Simulation summary

rhombohedral SnSi7GeC7 [No. 160]; MACE-MPA-0 (machine-learned potential); VRH shear modulus G 82.56 GPa; Hill Young's modulus E_H 210.6 GPa; highest zone-center phonon frequency of the computed cell 699.6 1/cm; alloy formation enthalpy from the I-4m2 parent compounds SnSi7Ge8 and SnSi7C8 250.4 meV per atom; ν_H 0.275; empirical Vickers hardness estimate 12.47 GPa
monoclinic K4AgAuSb2 [No. 12]; PET-MAD-S 1.6 (machine-learned potential); VRH shear modulus G 7.68 GPa; Hill Young's modulus E_H 19.99 GPa